Calculated properties

native copper oxide, modeled as Cu2O(100) with 5.6 bridging OH groups per nm², versus amorphous SiO2 with 4.1 OH groups per nm², initial uptake of tricarbonyl(trimethylenemethane)ruthenium after the inhibitor aniline (100 Pa; a full layer wherever it stays), P_prec = 10 Pa by transition-state theory on r²SCAN+rVV10 (no better than guessing on published processes) (remark: this method missed its lab check on sticking probabilities; first steps on ideal surfaces, not a film's selectivity; one patch of a glass that a learned potential made; the reference surface relaxed to a lower form; the slab has a lower form; this approach missed its lab check on selectivity; uptake on oxidised Cu may be too low) => decades of uptake selectivity, oxidised Cu over SiO2, at 150 °C -38.9